Simulation summary

HSE06 gives an Al dopant on a C site (AlC) in 4H-SiC (lowest formation energy configuration for each q) (remark: the same atoms are lower as another defect; its two charges lie on unlike sites or axes; it may have changed its form; not checked against measurements) a (0/-1) charge transition level above the VBM at -1% strain under uniaxial stress along [100], most favorable defect orientation of 1.918 eV.